Simulation summary

When a neutral As atom interacting with a neutral Mo atom in vacuum (vs. Ecm, classical scattering on the repulsive part of V(r), lowest state found) is calculated with scalar-relativistic CCSD(T) (remark: not checked against measurements; less sure, as one determinant describes the pair poorly), the σMT(E = 100 eV) is 4.51 Å², the σMT(E = 300 eV) is 2.80 Å² and the σMT(E = 1000 eV) is 1.49 Å².
When a neutral As atom interacting with a neutral Tc atom in vacuum (vs. Ecm, classical scattering on the repulsive part of V(r), lowest state found) is calculated with scalar-relativistic ωB97M-V (remark: not checked against measurements), the σMT(E = 100 eV) is 4.43 Å², the σMT(E = 300 eV) is 2.81 Å², the σMT(E = 1000 eV) is 1.51 Å² and the σMT(E = 3000 eV) is 0.810 Å².
When a homonuclear pair of neutral ruthenium atoms in isolation (vs. Ecm, classical scattering on the repulsive part of V(r), lowest state found) is calculated with scalar-relativistic CCSD(T) (remark: not checked against measurements; less sure, as one determinant describes the pair poorly), the σMT(E = 100 eV) is 4.42 Å², the σMT(E = 300 eV) is 3.00 Å², the σMT(E = 1000 eV) is 1.79 Å² and the σMT(E = 3000 eV) is 0.969 Å².
We ran scalar-relativistic MP2 on a neutral Ar atom interacting with a neutral Tl atom in vacuum (vs. Ecm, classical scattering on the repulsive part of V(r), lowest state found) (remark: not checked against measurements) and found that its σMT(E = 100 eV) is 4.77 Å², its σMT(E = 300 eV) is 2.87 Å² and its σMT(E = 1000 eV) is 1.54 Å².
When a neutral Be atom interacting with a neutral K atom in vacuum (vs. Ecm, classical scattering on the repulsive part of V(r), lowest state found) is calculated with scalar-relativistic CCSD(T) (remark: not checked against measurements), the σMT(E = 100 eV) is 2.01 Å², the σMT(E = 300 eV) is 0.922 Å², the σMT(E = 1000 eV) is 0.349 Å² and the σMT(E = 3000 eV) is 0.123 Å².
We ran scalar-relativistic PBE0 on a neutral Rh atom interacting with a neutral Ta atom in vacuum (vs. Ecm, classical scattering on the repulsive part of V(r), lowest state found) (remark: not checked against measurements) and found that its σMT(E = 100 eV) is 4.70 Å², its σMT(E = 300 eV) is 3.21 Å², its σMT(E = 1000 eV) is 1.93 Å² and its σMT(E = 3000 eV) is 1.09 Å².
We ran scalar-relativistic r²SCAN on a neutral Be atom interacting with a neutral In atom in vacuum (vs. Ecm, classical scattering on the repulsive part of V(r), lowest state found) (remark: not checked against measurements) and found that its σMT(E = 100 eV) is 2.42 Å², its σMT(E = 300 eV) is 1.33 Å², its σMT(E = 1000 eV) is 0.579 Å² and its σMT(E = 3000 eV) is 0.241 Å².
We ran scalar-relativistic CCSD(T) on a neutral N atom interacting with a neutral Se atom in vacuum (vs. Ecm, classical scattering on the repulsive part of V(r), lowest state found) (remark: not checked against measurements) and found that its σMT(E = 100 eV) is 2.46 Å².